{"compound": "MgRh3B", "space_group": "#38", "method": "PBEsol", "density of states within about 0.2 eV of the Fermi level [states/eV per atom]": 0.700, "shear modulus (Hill average) [GPa]": 66.13, "Young's modulus (Hill average) [GPa]": 178.4, "Drude plasma energy (mean over directions) [eV]": 5.239, "resistivity times mean free path, ρλ (mean over directions) [10⁻¹⁶ Ω m²]": 8.434, "Poisson's ratio (Hill average)": 0.349}
{"compound": "Pt3Cu", "space_group": "#194", "method": "r2SCAN", "density of states within about 0.2 eV of the Fermi level [states/eV per atom]": 0.879}
{"compound": "Sc3Cu2", "space_group": "#139", "system": "at 4 GPa", "method": "r2SCAN", "density of states within about 0.2 eV of the Fermi level [states/eV per atom]": 1.063}
{"compound": "MgAgInAl", "space_group": "#8", "system": "on the lattice of MgAgInGa", "method": "PBEsol", "density of states within about 0.2 eV of the Fermi level [states/eV per atom]": 0.270, "mean Fermi velocity [10⁵ m/s]": 10.07, "Drude plasma energy (mean over directions) [eV]": 6.335, "resistivity times mean free path, ρλ (mean over directions) [10⁻¹⁶ Ω m²]": 13.67}
{"compound": "Zr3MoRu2", "space_group": "P4/mmm", "method": "r2SCAN", "density of states within about 0.2 eV of the Fermi level [states/eV per atom]": 0.664}
{"compound": "VTaP2", "space_group": "Imm2", "system": "on the lattice of VMoP2", "method": "LDA (VWN)", "density of states within about 0.2 eV of the Fermi level [states/eV per atom]": 0.211, "mean Fermi velocity [10⁵ m/s]": 2.765}
{"compound": "TaNb2Au3", "space_group": "#123", "method": "PBEsol+SOC", "density of states within about 0.2 eV of the Fermi level [states/eV per atom]": 0.804}
{"compound": "MgPtZn", "space_group": "Amm2", "method": "OFR2", "density of states within about 0.2 eV of the Fermi level [states/eV per atom]": 0.278}
{"compound": "CuAlTe2", "space_group": "#160", "system": "+3% uniaxial strain along [1-100]", "method": "r2SCAN+D3(BJ)", "density of states within about 0.2 eV of the Fermi level [states/eV per atom]": 0.069}
{"compound": "RePt8", "space_group": "#139", "method": "vdW-DF2", "density of states within about 0.2 eV of the Fermi level [states/eV per atom]": 1.559}
{"compound": "KZn2Cd2As3", "space_group": "R-3m", "method": "HSE06", "density of states within about 0.2 eV of the Fermi level [states/eV per atom]": 0.031}
{"compound": "VW", "space_group": "#65", "method": "PBEsol", "density of states within about 0.2 eV of the Fermi level [states/eV per atom]": 0.902, "mean Fermi velocity [10⁵ m/s]": 5.078, "Drude plasma energy (mean over directions) [eV]": 7.317, "resistivity times mean free path, ρλ (mean over directions) [10⁻¹⁶ Ω m²]": 5.915}
{"compound": "Ta4NbW", "space_group": "C2/m", "system": "+1.6% biaxial strain in the (010) plane", "method": "HSE06", "density of states within about 0.2 eV of the Fermi level [states/eV per atom]": 0.925, "energy relative to the unstrained cell [meV/atom]": 9.485, "mean in-plane stress, positive in tension [GPa]": 4.924}
{"compound": "TiNbMoPt", "space_group": "F-43m", "system": "on the lattice of TiNbMoCo", "method": "AM05", "density of states within about 0.2 eV of the Fermi level [states/eV per atom]": 0.844, "mean Fermi velocity [10⁵ m/s]": 3.693}
{"compound": "KBaSc2O6", "space_group": "#123", "method": "OFR2", "density of states within about 0.2 eV of the Fermi level [states/eV per atom]": 1.328}
{"compound": "TiV2WN4", "space_group": "P3m1", "method": "SCAN+rVV10", "density of states within about 0.2 eV of the Fermi level [states/eV per atom]": 0.282}
{"compound": "MoNiAl2", "space_group": "#123", "method": "HSE06", "density of states within about 0.2 eV of the Fermi level [states/eV per atom]": 0.146, "Poisson's ratio (Hill average)": 0.268, "longitudinal speed of sound in a polycrystal [km/s]": 6.941, "transverse speed of sound in a polycrystal [km/s]": 3.907, "elastic Debye temperature [K]": 544.3}
{"compound": "Ta3In", "space_group": "#123", "system": "-2.4% biaxial strain in the (100) plane", "method": "HISS+SOC", "density of states within about 0.2 eV of the Fermi level [states/eV per atom]": 0.476, "mean Fermi velocity [10⁵ m/s]": 3.999, "energy relative to the unstrained cell [meV/atom]": 16.72, "mean in-plane stress, positive in tension [GPa]": -5.963}
{"compound": "Ag5Se", "space_group": "P-62m", "method": "MS2", "density of states within about 0.2 eV of the Fermi level [states/eV per atom]": 0.169}
{"compound": "ordered Sn0.4Ge0.6", "space_group": "#166", "method": "LDA", "density of states within about 0.2 eV of the Fermi level [states/eV per atom]": 0.097}
{"compound": "PdPtSi2", "space_group": "#31", "method": "LAK", "density of states within about 0.2 eV of the Fermi level [states/eV per atom]": 0.253}
{"compound": "Zr2S2SeTe", "space_group": "P3m1", "system": "+1.5% biaxial strain in the (0001) plane, other dimensions held", "method": "OFR2", "density of states within about 0.2 eV of the Fermi level [states/eV per atom]": 0.247}
{"compound": "Ba2ZnIn", "space_group": "#123", "method": "mBEEF", "density of states within about 0.2 eV of the Fermi level [states/eV per atom]": 0.748, "mean Fermi velocity [10⁵ m/s]": 3.818}
{"compound": "Rh5Zn", "space_group": "#123", "method": "r2SCAN", "density of states within about 0.2 eV of the Fermi level [states/eV per atom]": 1.210}
{"compound": "TiVCu2Ge4", "space_group": "#99", "method": "PBEsol", "density of states within about 0.2 eV of the Fermi level [states/eV per atom]": 0.309, "shear modulus (Hill average) [GPa]": 85.18, "Young's modulus (Hill average) [GPa]": 212.2, "elastic constant C11 [GPa]": 231.2, "elastic constant C12 [GPa]": 108.3, "elastic constant C13 [GPa]": 90.78}
{"compound": "LaAg2Al2", "space_group": "I4/mmm", "method": "PBEsol", "density of states within about 0.2 eV of the Fermi level [states/eV per atom]": 0.633}
{"compound": "B11 TiCu", "system": "-2.4% biaxial strain in the (100) plane", "method": "r2SCAN", "density of states within about 0.2 eV of the Fermi level [states/eV per atom]": 0.565, "mean Fermi velocity [10⁵ m/s]": 3.936, "energy relative to the unstrained cell [meV/atom]": 9.993, "mean in-plane stress, positive in tension [GPa]": -4.770}
{"compound": "ZrTaSi", "space_group": "#139", "system": "+1.5% shear strain between [001] and [100]", "method": "PBEsol", "density of states within about 0.2 eV of the Fermi level [states/eV per atom]": 0.498, "energy relative to the unstrained cell [meV/atom]": 1.078, "shear stress [GPa]": 1.302}
{"compound": "TlTeS", "space_group": "#63", "system": "at 4.5 GPa", "method": "rMGGAC", "remark": "doubtful", "density of states within about 0.2 eV of the Fermi level [states/eV per atom]": 0.298}
{"compound": "ordered Hf0.5Zr0.5Ge", "space_group": "#123", "method": "LDA", "density of states within about 0.2 eV of the Fermi level [states/eV per atom]": 0.242, "mean Fermi velocity [10⁵ m/s]": 4.261, "shear modulus (Hill average) [GPa]": 53.80, "Young's modulus (Hill average) [GPa]": 141.8, "elastic constant C11 [GPa]": 201.1, "elastic constant C12 [GPa]": 150.7}
{"compound": "Ga3AsBi2", "space_group": "#156", "system": "on the lattice of Ga3AsSb2", "method": "HSE06", "density of states within about 0.2 eV of the Fermi level [states/eV per atom]": 0.038}
{"compound": "LaScNi2Ga2", "space_group": "#164", "system": "on the lattice of LaScNi2Sn2", "method": "r2SCAN", "remark": "doubtful: a control may not isolate what it is meant to, or may not be quite as described", "density of states within about 0.2 eV of the Fermi level [states/eV per atom]": 0.627, "Drude plasma energy (mean over directions) [eV]": 2.799, "Drude plasma energy (in the basal plane) [eV]": 2.703, "Drude plasma energy (along c) [eV]": 2.981, "resistivity times mean free path, ρλ (mean over directions) [10⁻¹⁶ Ω m²]": 24.95, "resistivity times mean free path, ρλ (in the basal plane) [10⁻¹⁶ Ω m²]": 28.57}